First-principles data

CuEuO2 (R-3m, no. 166) by DFT-r2SCAN (remark: the magnetic order is undecided) → largest local moment 6.08 μ_B, magnetic polarization J 1.07 T, energy advantage of parallel spin alignment over the best alternative arrangement 3 meV per magnetic atom
MoMnLiO4F (Cc, no. 9) by DFT-r2SCAN → largest local moment 4.09 μ_B, magnetic polarization J 0.00 T, energy advantage of parallel spin alignment over the best alternative arrangement -36 meV per magnetic atom
IrBi2O5 (C2/c, no. 15) by r2SCAN+rVV10 → largest local moment 0.31 μ_B, magnetic polarization J 0.00 T, energy advantage of parallel spin alignment over the best alternative arrangement -18 meV per magnetic atom
RuBi3Sr2O12 (C2/m, no. 12) by DFT-r2SCAN → largest local moment 1.44 μ_B, magnetic polarization J 0.00 T, energy advantage of parallel spin alignment over the best alternative arrangement -78 meV per magnetic atom
Cr6C (P4/mmm, no. 123) by DFT-r2SCAN → largest local moment 2.52 μ_B, magnetic polarization J 0.23 T, magnitude of the spin polarization at the Fermi level 49 %
Ta2VO6 (Pbcn) by DFT-r2SCAN → largest local moment 2.09 μ_B, magnetic polarization J 0.00 T, energy advantage of parallel spin alignment over the best alternative arrangement -51 meV per magnetic atom
Os2Mn2O7 (I4_122, no. 98) by r2SCAN+U → largest local moment 4.24 μ_B, magnetic polarization J 0.00 T, energy advantage of parallel spin alignment over the best alternative arrangement -124 meV per magnetic atom
Bi16Rh7Fe (P1, no. 1) by r2SCAN+rVV10 → largest local moment 2.52 μ_B, magnetic polarization J 0.00 T, magnitude of the spin polarization at the Fermi level 0.00 %, energy advantage of parallel spin alignment over the best alternative arrangement -27 meV per magnetic atom
FeRbSiO4 (Pna2_1, no. 33) by r2SCAN+U → largest local moment 3.79 μ_B, magnetic polarization J 0.00 T, energy advantage of parallel spin alignment over the best alternative arrangement -11 meV per magnetic atom
Ni2·H2O (Pma2, no. 28) by r2SCAN+rVV10 (remark: the magnetic order is undecided) → largest local moment 0.94 μ_B, magnetic polarization J 0.41 T, magnitude of the spin polarization at the Fermi level 72 %
MoV2O7 (P2_1, no. 4) by r2SCAN+U+rVV10 (remark: the magnetic order is undecided) → largest local moment 0.85 μ_B, magnetic polarization J 0.11 T, energy advantage of parallel spin alignment over the best alternative arrangement 0.0 meV per magnetic atom
Ni4PbO8 (P-1, no. 2) by DFT-HSE06 (remark: the magnetic order is undecided) → largest local moment 0.87 μ_B, magnetic polarization J 0.00 T
VRu2O6 (P2_1/c, no. 14) by r2SCAN+U (remark: the magnetic order is undecided) → largest local moment 0.88 μ_B, magnetic polarization J 0.06 T, magnitude of the spin polarization at the Fermi level 13 %, energy advantage of parallel spin alignment over the best alternative arrangement -18 meV per magnetic atom
MoGa2O5 (P-1, no. 2) by DFT-r2SCAN → largest local moment 0.92 μ_B, magnetic polarization J 0.00 T, energy advantage of parallel spin alignment over the best alternative arrangement -22 meV per magnetic atom
TcClF3 (P-42_1m, no. 113) by r2SCAN+rVV10 → largest local moment 1.62 μ_B, magnetic polarization J 0.00 T, energy advantage of parallel spin alignment over the best alternative arrangement -55 meV per magnetic atom
WIr2O7 (Pmmm, no. 47) by r2SCAN+rVV10 → largest local moment 0.41 μ_B, magnetic polarization J 0.00 T, magnitude of the spin polarization at the Fermi level 0.00 %, energy advantage of parallel spin alignment over the best alternative arrangement -18 meV per magnetic atom